{"formula": "AlInS2", "sg": "No. 46", "xc": "DD-r2SCANH", "calculated energy band gap [eV]": 2.1}
{"formula": "CuNbRu2Ta2", "sg": "No. 99", "xc": "PBEsol", "remark": "without LO-TO splitting", "highest phonon wavenumber at q = 0 (without LO–TO splitting) [1/cm]": 214}